DFT results

RPBE//rev-vdW-DF2 gives the reaction Ni(Cp)* + H* → Ni* + CpH* on Ni(111) (remark: a lower path, on which other bonds change too, may exist; only an estimate, as no saddle converged) an activation energy E_a (reference: reactants adsorbed separately) of 2.03 eV. RPBE//rev-vdW-DF2 gives the surface reaction NH2* + O* ⟶ NH* + OH* on the Al/Co-terminated CoAl(110) slab (remark: a lower minimum lies just before the saddle) an activation energy E_a (reference: reactants adsorbed separately) of 0.96 eV. RPBE//rev-vdW-DF2 gives the reaction Rh(hfac)* + O* → Rh* + CF3C(O)2CHC(CF3)O* on Rh(111) (hfac: hexafluoroacetylacetonate) (remark: the saddle is only one stage's, and another may be higher; DFT didn't follow the whole path) an activation energy E_a (reference: reactants adsorbed separately) of 1.39 eV. optB88-vdW//rev-vdW-DF2 predicts that the reaction H2* + F* → HF* + H* on Mo/N-terminated β-Mo2N(001) (remark: the same calculation in rev-vdW-DF2 missed its lab check) has an activation energy E_a (reference: reactants adsorbed separately) of 1.29 eV.